Simulation summary

Crystal & Symmetry & Functional & Remark & ΔH$_f$ [eV per atom] \\
\hline
lanthanum scandate & P$\bar{6}$m2 & DFT-PBEsol & - & -3.27 \\
W$_7$Ti & Im$\bar{3}$m & DFT (r2SCAN) & - & -0.06 \\
Zr$_3$TiN$_4$ & P4/mmm & PET-OMat-S (machine-learned potential) & - & -1.77 \\
Sn$_2$Cu$_3$Ag$_3$ & P$\bar{6}$m2 & AM05 & - & 0.03 \\
BAl$_2$P$_2$As & I$\bar{4}$m2 & DFT-PBEsol & - & -0.22 \\
InY$_2$N$_3$ & P$\bar{3}$m1 & SCAN & doubtful: it includes the strain energy of another functional's geometry & -1.30 \\
NbAsP & Cm & PET-OMAD-S (machine-learned potential) & - & -0.67 \\
NbNaO$_2$ & P6$_3$/mmc & DFT (LDA) & - & -2.62 \\